We ran r²SCAN on the (010) facet of SnGeO4 (Cmmm, No. 65) (13.3 Å thick layer) (remark: doubtful: it includes the strain energy of another functional's geometry) and found that its surface energy σ is 1.27 J/m².
We ran DFT-LDA on Co3NiB2 (Cmmm, No. 65) (remark: doubtful: it includes the strain energy of another functional's geometry) and found that its ΔE_f is -0.35 eV/atom.
We ran GGA-PBE on the (0001) facet of Mn3Sn (P63/mmc, No. 194) (6.4 Å thick layer) and found that its total magnetic moment per atom is 1.50 μ_B/atom.
We ran MACE-MPA-0 (machine-learned potential) on tantalum at the molybdenum position in NbMoSe4 (P-6m2, No. 187) (on 1 of 4 sublattice sites) (remark: doubtful: it includes the strain energy of another functional's geometry) and found that its energy of substitution is -0.38 eV.
When a freestanding sheet of HfSeTe (P3m1, No. 156) (5L) is calculated with rev-vdW-DF2 (remark: doubtful: it includes the strain energy of another functional's geometry), the cleaving energy is 0.34 J/m².
When a freestanding sheet of In2TeSe is calculated with r²SCAN, the ΔE_f is -0.55 eV/atom.
We ran GGA-PBE on a neutral Cu vacancy (site 1 of 2) in MgCu2SnTe4 (I-4) (32-atom cell) and found that its average outward displacement of the defect's nearest neighbors is -0.078 Å and its largest displacement of a host atom is 0.085 Å.
When a neutral missing zirconium atom in Zr3N4 (I-43d, No. 220) (28 atoms per supercell) is calculated with GGA-PBE, the total magnetic moment per cell is 4 μB and the highest spin moment of any atom is 0.388 μB.